Relaxed structures from a DFT study of Co on Si's site at the perfect 60° dislocation in Si (Fd-3m)

They can include metastable forms and reference structures, such as a clean host or a free molecule. Learned potentials proposed many of the starting structures, and made any amorphous part.

The defect in the dipole's cell (CoSi575, net moment 1 μB), relaxed in r2SCAN:
576
Lattice="18.2425 -18.9558 -1.0481 21.6862 18.9558 0.6063 0 0 15.3992" pbc="T T T"
Si 23.824 -0.405 -0.177
Si 25.962 0.442 -0.189
Si 17.628 -2.76 -0.06
Si 19.822 -16.2 0.006
Si 22.109 -15.401 0.02
Si 20.049 -6.723 0.05
Si 22.261 -5.926 0.049
Si 15.478 -3.596 0.006
Si 22.107 -3.561 -0.032
Si 24.316 -2.741 -0.012
Si 15.48 -15.432 0.063
Si 15.635 -13.081 0.132
Si 22.275 -13.033 0.069
Si 17.841 -12.25 0.086
Si 24.55 -12.27 0.11
Si 17.888 -9.891 0.104
Si 24.597 -9.875 0.107
Si 20.1 -9.086 0.08
Si 13.497 -6.832 0.143
Si 26.845 -6.649 0.121
Si 15.639 -5.949 0.085
Si 29.097 -3.304 0.14
Si 11.297 -3.178 0.141
Si 13.535 -9.15 0.172
Si 26.854 -9.074 0.166
Si 29.098 -5.758 0.184
Si 11.334 -9.881 0.339
Si 31.539 -2.633 0.346
Si 10.894 -0.928 0.329
Si 32.228 -0.323 0.442
Si 9.122 -6.143 0.479
Si 38.794 -0.423 0.507
Si 34.503 0.398 0.512
Si 6.905 -6.784 0.601
Si 9.141 -3.857 0.585
Si 34.947 2.733 0.725
Si 4.983 -2.751 0.752
Si 30.792 3.843 0.895
Si 33.022 6.769 0.877
Si 5.434 -0.414 0.965
Si 7.709 0.31 1.036
Si 1.145 0.413 0.97
Si 30.807 6.129 1.001
Si 8.403 2.62 1.132
Si 28.582 9.866 1.137
Si 29.045 0.917 1.152
Si 28.637 3.165 1.342
Si 10.846 3.292 1.342
Si 10.848 5.746 1.296
Si 26.431 6.816 1.34
Co 19.803 8.995 1.341
Si 13.096 9.063 1.311
Si 26.379 9.134 1.307
Si 24.28 13.055 1.343
Si 17.706 5.936 1.446
Si 24.29 5.933 1.403
Si 13.102 6.638 1.361
Si 21.879 9.834 1.376
Si 15.353 9.862 1.368
Si 22.067 12.205 1.383
Si 15.395 12.257 1.366
Si 17.666 13.027 1.4
Si 24.448 15.41 1.412
Si 15.633 2.737 1.5
Si 17.848 3.558 1.523
Si 24.458 3.58 1.481
Si 19.931 6.756 1.528
Si 17.83 15.394 1.457
Si 20.117 16.189 1.47
Si 22.31 2.74 1.554
Si 13.98 -0.45 1.675
Si 20.54 -0.415 1.731
Si 16.122 0.395 1.666
Si 22.718 0.4 1.741
Si 27.185 -0.294 1.758
Si 18.757 -15.399 1.943
Si 18.756 -3.569 1.881
Si 25.546 -3.499 1.945
Si 14.378 -2.804 1.925
Si 20.941 -2.763 1.871
Si 16.52 -16.237 1.966
Si 18.929 -13.038 2
Si 21.168 -12.238 1.995
Si 21.22 -9.87 2.005
Si 16.793 -9.098 2.035
Si 23.459 -9.081 2.022
Si 16.736 -6.744 2.01
Si 23.421 -6.701 1.985
Si 18.921 -5.929 1.967
Si 25.656 -5.884 2.023
Si 12.364 -3.904 2.045
Si 27.787 -2.608 2.001
Si 14.574 -12.262 2.065
Si 14.608 -9.925 2.093
Si 27.98 -9.921 2.11
Si 30.233 -6.619 2.133
Si 12.432 -6.187 2.12
Si 32.523 -5.881 2.237
Si 10.227 -9.162 2.302
Si 32.64 -3.494 2.278
Si 34.987 -2.76 2.342
Si 31.169 0.713 2.264
Si 10.225 -6.862 2.364
Si 35.5 -0.429 2.434
Si 5.851 -5.967 2.546
Si 8.12 -2.953 2.544
Si 37.77 0.381 2.451
Si 5.932 -3.64 2.645
Si 33.954 3.614 2.668
Si 10.846 -0.898 2.775
Si 31.75 2.937 2.761
Si 34.053 5.945 2.773
Si 2.19 -0.399 2.893
Si 4.478 0.405 2.933
Si 8.567 -0.67 2.956
Si 4.955 2.742 2.992
Si 29.712 6.828 2.976
Si 29.686 9.131 3.033
Si 7.302 3.465 3.058
Si 7.423 5.857 3.092
Si 27.546 6.049 3.245
Si 9.713 6.599 3.197
Si 18.809 9.796 3.194
Si 11.97 9.903 3.218
Si 25.262 9.93 3.207
Si 12.153 2.625 3.322
Si 14.292 5.877 3.308
Si 16.528 6.686 3.349
Si 23.184 6.717 3.328
Si 16.526 9.062 3.275
Si 23.072 9.069 3.272
Si 18.79 12.187 3.291
Si 25.327 12.255 3.253
Si 21.011 13.026 3.317
Si 25.558 2.795 3.423
Si 14.401 3.494 3.388
Si 27.643 3.724 3.374
Si 21.019 5.864 3.403
Si 21.19 15.387 3.381
Si 23.432 16.219 3.366
Si 12.69 0.305 3.503
Si 18.996 2.742 3.47
Si 21.189 3.518 3.477
Si 17.222 -0.426 3.634
Si 19.386 0.395 3.628
Si 23.928 -0.394 3.69
Si 26.094 0.487 3.688
Si 22.11 -3.556 3.817
Si 17.635 -2.77 3.797
Si 24.327 -2.742 3.841
Si 19.822 -16.198 3.856
Si 15.464 -15.431 3.899
Si 22.105 -15.395 3.868
Si 22.273 -13.029 3.918
Si 17.839 -12.252 3.933
Si 20.1 -9.085 3.928
Si 20.05 -6.72 3.896
Si 15.638 -5.958 3.94
Si 22.264 -5.923 3.897
Si 15.487 -3.603 3.851
Si 11.218 -3 3.854
Si 15.628 -13.077 3.97
Si 24.548 -12.266 3.957
Si 17.887 -9.891 3.953
Si 24.596 -9.874 3.955
Si 26.853 -9.076 4.014
Si 13.508 -6.872 4.047
Si 26.842 -6.651 3.97
Si 29.093 -5.762 4.029
Si 29.082 -3.312 3.981
Si 13.537 -9.183 4.051
Si 11.33 -9.904 4.194
Si 31.506 -2.64 4.185
Si 32.058 -0.303 4.205
Si 9.128 -6.098 4.315
Si 34.402 0.41 4.321
Si 6.912 -6.758 4.44
Si 9.132 -3.8 4.408
Si 38.806 -0.433 4.36
Si 5.013 -2.749 4.619
Si 34.922 2.735 4.559
Si 33.011 6.743 4.735
Si 1.134 0.417 4.813
Si 30.799 3.785 4.77
Si 5.535 -0.424 4.856
Si 30.797 6.083 4.862
Si 7.88 0.289 4.974
Si 8.436 2.626 4.992
Si 28.574 9.89 4.974
Si 26.42 6.857 5.135
Si 26.361 9.166 5.115
Si 10.861 3.298 5.2
Si 10.852 5.749 5.15
Si 24.295 5.939 5.247
Si 13.104 6.636 5.212
Si 13.109 9.06 5.153
Si 19.838 9.057 5.212
Si 15.376 9.856 5.206
Si 22.042 9.871 5.227
Si 15.403 12.247 5.211
Si 22.091 12.233 5.237
Si 17.68 12.989 5.234
Si 24.3 13.062 5.206
Si 15.614 2.723 5.347
Si 28.714 2.986 5.328
Si 24.448 3.583 5.337
Si 17.679 5.905 5.291
Si 19.894 6.694 5.3
Si 17.842 15.365 5.293
Si 24.47 15.416 5.277
Si 20.119 16.181 5.315
Si 22.31 2.73 5.411
Si 17.83 3.537 5.373
Si 13.844 -0.504 5.498
Si 16.011 0.374 5.501
Si 20.553 -0.418 5.563
Si 22.721 0.394 5.566
Si 18.761 -3.574 5.735
Si 20.943 -2.765 5.721
Si 27.247 -0.32 5.682
Si 16.506 -16.234 5.808
Si 18.75 -15.403 5.791
Si 18.924 -13.042 5.849
Si 21.166 -12.241 5.846
Si 23.417 -6.706 5.837
Si 18.928 -5.932 5.818
Si 12.289 -3.739 5.808
Si 25.542 -3.509 5.799
Si 14.376 -2.813 5.763
Si 14.591 -12.275 5.92
Si 21.217 -9.873 5.855
Si 16.797 -9.096 5.885
Si 23.458 -9.086 5.872
Si 16.744 -6.742 5.861
Si 12.382 -6.064 5.936
Si 25.653 -5.892 5.875
Si 27.789 -2.639 5.859
Si 14.623 -9.949 5.953
Si 27.986 -9.916 5.956
Si 30.236 -6.614 5.979
Si 10.226 -9.145 6.139
Si 32.527 -5.874 6.08
Si 32.644 -3.482 6.115
Si 10.214 -6.843 6.202
Si 34.992 -2.768 6.174
Si 35.464 -0.425 6.237
Si 31.368 0.657 6.221
Si 37.751 0.383 6.279
Si 5.877 -5.959 6.404
Si 8.185 -2.951 6.418
Si 29.09 0.885 6.407
Si 5.981 -3.628 6.51
Si 33.997 3.625 6.531
Si 31.811 2.939 6.634
Si 34.07 5.952 6.628
Si 2.169 -0.395 6.724
Si 4.439 0.417 6.744
Si 4.953 2.748 6.833
Si 29.703 6.849 6.815
Si 8.77 -0.727 6.914
Si 7.302 3.48 6.899
Si 7.422 5.867 6.937
Si 29.683 9.149 6.869
Si 9.713 6.606 7.046
Si 27.571 3.894 7.138
Si 27.498 6.176 7.063
Si 23.135 9.081 7.146
Si 11.979 9.907 7.063
Si 25.317 9.911 7.085
Si 25.357 12.248 7.111
Si 12.155 2.593 7.182
Si 14.396 3.483 7.241
Si 14.287 5.869 7.161
Si 21.015 5.91 7.234
Si 16.521 6.683 7.2
Si 23.197 6.728 7.176
Si 16.487 9.063 7.152
Si 18.722 9.848 7.156
Si 18.773 12.215 7.169
Si 21.009 13.023 7.172
Si 21.181 15.384 7.231
Si 23.417 16.223 7.209
Si 18.998 2.744 7.319
Si 25.561 2.793 7.262
Si 21.183 3.549 7.316
Si 17.221 -0.421 7.449
Si 12.754 0.278 7.426
Si 23.826 -0.41 7.531
Si 19.398 0.397 7.458
Si 25.962 0.442 7.512
Si 17.626 -2.763 7.64
Si 19.822 -16.2 7.705
Si 22.109 -15.402 7.719
Si 20.048 -6.724 7.75
Si 22.26 -5.927 7.749
Si 15.476 -3.599 7.706
Si 22.107 -3.562 7.668
Si 24.317 -2.744 7.692
Si 15.48 -15.432 7.761
Si 15.634 -13.081 7.831
Si 22.275 -13.033 7.769
Si 17.841 -12.25 7.785
Si 24.551 -12.27 7.81
Si 17.888 -9.891 7.803
Si 24.6 -9.875 7.806
Si 20.1 -9.087 7.78
Si 13.495 -6.833 7.842
Si 26.847 -6.648 7.82
Si 15.637 -5.951 7.785
Si 29.098 -3.304 7.838
Si 11.297 -3.179 7.841
Si 13.53 -9.151 7.871
Si 26.86 -9.074 7.865
Si 29.101 -5.759 7.882
Si 11.328 -9.88 8.038
Si 31.541 -2.635 8.043
Si 10.893 -0.931 8.03
Si 32.229 -0.324 8.14
Si 9.123 -6.142 8.179
Si 38.794 -0.425 8.205
Si 34.504 0.396 8.204
Si 6.908 -6.783 8.3
Si 9.142 -3.857 8.284
Si 34.947 2.733 8.421
Si 4.989 -2.746 8.452
Si 30.792 3.845 8.595
Si 33.02 6.771 8.577
Si 5.435 -0.411 8.665
Si 7.71 0.31 8.736
Si 1.145 0.412 8.668
Si 30.806 6.13 8.701
Si 8.403 2.62 8.832
Si 28.589 9.867 8.838
Si 29.045 0.918 8.852
Si 28.638 3.166 9.043
Si 10.845 3.29 9.042
Si 10.846 5.744 8.996
Si 26.433 6.819 9.041
Si 13.094 9.06 9.012
Si 26.391 9.137 9.007
Si 24.299 13.068 9.045
Si 17.679 5.912 9.141
Si 24.292 5.936 9.103
Si 13.099 6.634 9.062
Si 19.89 6.708 9.15
Si 19.836 9.07 9.1
Si 15.35 9.861 9.069
Si 22.043 9.877 9.076
Si 22.093 12.236 9.089
Si 15.394 12.255 9.064
Si 17.668 13.015 9.098
Si 24.456 15.419 9.113
Si 15.625 2.725 9.199
Si 17.833 3.546 9.222
Si 24.458 3.583 9.181
Si 17.833 15.386 9.152
Si 20.118 16.187 9.168
Si 22.309 2.748 9.259
Si 13.976 -0.458 9.375
Si 20.54 -0.414 9.432
Si 16.115 0.387 9.365
Si 22.716 0.405 9.444
Si 27.186 -0.293 9.458
Si 18.757 -15.398 9.642
Si 18.756 -3.569 9.581
Si 25.547 -3.499 9.647
Si 14.375 -2.809 9.626
Si 20.941 -2.762 9.571
Si 16.52 -16.236 9.665
Si 18.929 -13.038 9.699
Si 21.169 -12.238 9.694
Si 21.221 -9.87 9.704
Si 16.791 -9.098 9.733
Si 23.461 -9.081 9.721
Si 16.735 -6.745 9.71
Si 23.422 -6.701 9.685
Si 18.921 -5.929 9.666
Si 25.658 -5.885 9.723
Si 12.362 -3.907 9.746
Si 27.788 -2.608 9.7
Si 14.573 -12.262 9.764
Si 14.605 -9.925 9.791
Si 27.982 -9.921 9.811
Si 30.232 -6.619 9.832
Si 12.431 -6.19 9.821
Si 32.521 -5.88 9.937
Si 10.226 -9.163 10.005
Si 32.64 -3.493 9.976
Si 34.985 -2.755 10.033
Si 31.17 0.713 9.962
Si 10.225 -6.863 10.065
Si 35.499 -0.425 10.127
Si 37.77 0.383 10.148
Si 5.861 -5.962 10.249
Si 8.124 -2.951 10.244
Si 5.937 -3.636 10.345
Si 33.955 3.614 10.365
Si 10.846 -0.898 10.475
Si 31.751 2.938 10.46
Si 34.053 5.944 10.472
Si 2.189 -0.397 10.594
Si 4.479 0.406 10.633
Si 8.568 -0.669 10.657
Si 4.955 2.743 10.692
Si 29.711 6.83 10.677
Si 29.685 9.132 10.739
Si 7.302 3.465 10.759
Si 7.424 5.857 10.793
Si 27.546 6.052 10.947
Si 9.714 6.599 10.898
Si 11.973 9.903 10.921
Si 25.301 9.937 10.926
Si 12.153 2.625 11.023
Si 14.292 5.879 11.01
Si 23.187 6.729 11.028
Si 16.487 9.074 11.009
Si 23.13 9.084 10.995
Si 18.722 9.861 11.036
Si 18.774 12.229 11.025
Si 25.341 12.263 10.956
Si 21.014 13.03 11.025
Si 25.557 2.797 11.123
Si 14.4 3.495 11.088
Si 27.643 3.726 11.075
Si 21.003 5.925 11.09
Si 16.526 6.693 11.053
Si 21.19 15.39 11.083
Si 23.433 16.221 11.067
Si 12.691 0.306 11.203
Si 18.994 2.75 11.17
Si 21.175 3.564 11.164
Si 17.223 -0.423 11.333
Si 19.386 0.402 11.327
Si 23.927 -0.388 11.391
Si 26.094 0.488 11.387
Si 22.111 -3.555 11.516
Si 17.635 -2.767 11.496
Si 24.326 -2.738 11.541
Si 19.822 -16.196 11.556
Si 15.465 -15.431 11.598
Si 22.105 -15.394 11.568
Si 22.273 -13.028 11.618
Si 17.839 -12.251 11.633
Si 20.1 -9.085 11.627
Si 20.05 -6.72 11.596
Si 15.638 -5.957 11.64
Si 22.264 -5.922 11.596
Si 15.488 -3.602 11.551
Si 11.219 -2.999 11.555
Si 15.628 -13.077 11.669
Si 24.548 -12.266 11.657
Si 17.887 -9.891 11.651
Si 24.596 -9.874 11.655
Si 26.853 -9.076 11.714
Si 13.509 -6.872 11.747
Si 26.842 -6.651 11.67
Si 29.093 -5.762 11.729
Si 29.082 -3.312 11.68
Si 13.538 -9.183 11.751
Si 11.332 -9.905 11.895
Si 31.506 -2.639 11.884
Si 32.058 -0.302 11.904
Si 9.131 -6.097 12.017
Si 34.403 0.41 12.019
Si 6.915 -6.757 12.144
Si 9.133 -3.799 12.11
Si 38.806 -0.428 12.06
Si 5.015 -2.747 12.318
Si 34.922 2.735 12.257
Si 33.012 6.742 12.435
Si 1.134 0.419 12.513
Si 30.8 3.784 12.469
Si 5.536 -0.422 12.556
Si 30.798 6.083 12.563
Si 7.881 0.29 12.674
Si 8.437 2.627 12.693
Si 28.581 9.891 12.689
Si 26.418 6.86 12.837
Si 26.369 9.169 12.837
Si 10.862 3.301 12.901
Si 10.856 5.751 12.852
Si 24.292 5.943 12.948
Si 13.109 6.641 12.916
Si 13.103 9.065 12.868
Si 15.364 9.865 12.932
Si 22.042 9.88 12.927
Si 22.095 12.242 12.945
Si 15.395 12.257 12.917
Si 17.659 13.036 12.939
Si 24.304 13.066 12.906
Si 15.617 2.729 13.047
Si 28.715 2.985 13.027
Si 24.447 3.588 13.036
Si 17.679 5.916 12.996
Si 19.887 6.723 13.018
Si 19.832 9.089 12.99
Si 17.832 15.396 12.999
Si 24.472 15.42 12.978
Si 20.117 16.188 13.016
Si 22.299 2.761 13.102
Si 17.831 3.547 13.073
Si 13.846 -0.501 13.197
Si 16.012 0.379 13.2
Si 20.553 -0.413 13.261
Si 22.715 0.414 13.26
Si 18.762 -3.571 13.434
Si 20.945 -2.761 13.42
Si 27.247 -0.32 13.381
Si 16.505 -16.232 13.508
Si 18.749 -15.402 13.491
Si 18.924 -13.041 13.549
Si 21.165 -12.241 13.546
Si 23.417 -6.705 13.536
Si 18.93 -5.93 13.517
Si 12.291 -3.738 13.509
Si 25.542 -3.509 13.498
Si 14.378 -2.81 13.463
Si 14.592 -12.275 13.62
Si 21.217 -9.872 13.554
Si 16.798 -9.096 13.585
Si 23.457 -9.085 13.572
Si 16.745 -6.741 13.561
Si 12.383 -6.063 13.637
Si 25.653 -5.892 13.575
Si 27.789 -2.639 13.559
Si 14.626 -9.949 13.653
Si 27.98 -9.916 13.659
Si 30.232 -6.612 13.681
Si 10.232 -9.145 13.843
Si 32.52 -5.869 13.785
Si 32.64 -3.477 13.818
Si 10.217 -6.843 13.903
Si 34.985 -2.753 13.882
Si 35.461 -0.417 13.942
Si 31.369 0.656 13.921
Si 37.75 0.386 13.98
Si 5.873 -5.96 14.106
Si 8.183 -2.951 14.119
Si 29.091 0.884 14.106
Si 5.978 -3.63 14.21
Si 33.998 3.623 14.231
Si 31.812 2.938 14.334
Si 34.071 5.95 14.328
Si 2.171 -0.391 14.425
Si 4.44 0.419 14.444
Si 4.954 2.749 14.534
Si 29.703 6.848 14.515
Si 8.769 -0.727 14.614
Si 7.302 3.481 14.599
Si 7.422 5.867 14.637
Si 29.691 9.149 14.575
Si 9.713 6.606 14.746
Si 27.571 3.893 14.837
Si 27.498 6.175 14.762
Si 11.969 9.908 14.768
Si 25.288 9.91 14.799
Si 25.351 12.245 14.814
Si 12.16 2.599 14.883
Si 14.403 3.493 14.942
Si 14.302 5.881 14.864
Si 16.54 6.706 14.91
Si 23.19 6.728 14.879
Si 16.526 9.087 14.871
Si 23.088 9.077 14.865
Si 18.764 12.265 14.86
Si 21.006 13.039 14.873
Si 21.184 15.396 14.931
Si 23.419 16.229 14.909
Si 18.999 2.751 15.018
Si 25.56 2.793 14.96
Si 21.178 3.566 15.022
Si 21.002 5.938 14.958
Si 18.776 9.917 14.962
Si 17.224 -0.416 15.148
Si 12.756 0.282 15.125
Si 19.401 0.401 15.158
